Calculated properties

formula & space group & case & method & remark & result \\
\hline
Ag$_2$Cs$_3$I & No. 15 & - & SevenNet-l3i5 (machine-learned potential) & - & atomic volume 62.5 Å³ per atom \\
Bi$_2$ScCa & No. 166 & - & HSE06 & - & theoretical bandgap energy 0.00 eV \\
orthorhombic Be1 Hg1 Te5 Zn3 & Imm2, no. 44 & - & MACE-MPA-0 (machine-learned potential) & - & lowest zone-center optical phonon frequency (negative if imaginary) 25.29 cm^-1 \\
PdRhSrP$_2$ & No. 119 & - & HSE06 & - & electronic DOS in a window of about ±0.4 eV centered on the Fermi energy 0.428 states/eV per atom \\
AlCuGe & No. 216 & (110) facet, 6.1 Å slab & LDA & - & E$_{vac}$ − E$_F$ 4.84 eV \\
PdRhLa$_2$Ge$_4$ & No. 38 & (110) facet, 6.2 Å slab & r²SCAN & - & mean distance to the closest neighbouring atom 2.595 Å; slab thickness between the outermost nuclei 5.262 Å; minimum nearest-neighbour distance 2.372 Å \\
InRu$_4$ScHf$_2$ & No. 10 & - & r²SCAN+SOC & - & theoretical bandgap energy 0.00 eV \\
orthorhombic PtSi & Pnma & W substituting for Pt, 1 in 16 & r²SCAN-L & - & electronic DOS in a window of about ±0.4 eV centered on the Fermi energy 0.252 states/eV per atom \\
Ti4ZnInN2 & P-6m2 & neutral Zn-on-In antisite, 32-atom cell, from the pure elements & HSE06 & doubtful: it includes the strain energy of another functional's geometry & formation energy E$_f$ -0.06 eV \\
Al2BAs3 & Imm2 & neutral B vacancy, 30-atom cell, from the pure elements & MACE-MPA-0 (machine-learned potential) & - & formation energy E$_f$ 0.51 eV \\
Ni$_3$CuTi$_{12}$ & No. 139 & - & PET-OMat-S (machine-learned potential) & - & G$_H$ 46.50 GPa; Hill-averaged Young's modulus 123.7 GPa; maximum phonon frequency at Γ (simulation cell) 281.3 cm^-1; mixing energy relative to Ti$_3$Cu and Ti$_3$Ni in the P4/mmm structure 8.522 meV per atom; Poisson's ratio from the Hill-averaged bulk and shear moduli 0.331; longitudinal acoustic velocity (polycrystalline average) 5.785 km s⁻¹ \\
Y5Bi4Se & I4/m & (100) surface, 9.7 Å film & r²SCAN & - & mean distance to the closest neighbouring atom 2.996 Å; slab thickness between the outermost nuclei 9.335 Å; minimum nearest-neighbour distance 2.956 Å \\
Sn$_6$Fe$_4$Y & - & film with its surfaces parallel to the (001) planes, thickness ≈ 9 Å, indices referred to the ordered cell, Pb substituted for the outermost Sn & HSE06 & - & net spin moment 0.94 Bohr magnetons per atom \\
ZnC$_4$H$_2$O$_4$ & No. 15 & phosphorus atom occupying a carbon lattice site (next to 1 H), P doping level: 4.17% & PBEsol & - & cell parameter a 7.136 Å; b lattice parameter 6.594 Å; c-axis lattice parameter 13.53 Å; mean nearest-neighbor distance d$_{NN}$ of the dopant site 1.423 Å; volumetric strain based on volume per atom 1.297 % \\
NiPt$_3$Fe$_2$ & No. 123 & (110) facet, 7.6 Å slab & vdW-DF-C09 & - & net spin moment 1.31 Bohr magnetons per atom \\
V$_5$B$_2$C & No. 140 & neutral carbon-on-boron antisite, 32-atom supercell, elemental reference states & PBEsol & - & formation energy E$_f$ 0.10 eV \\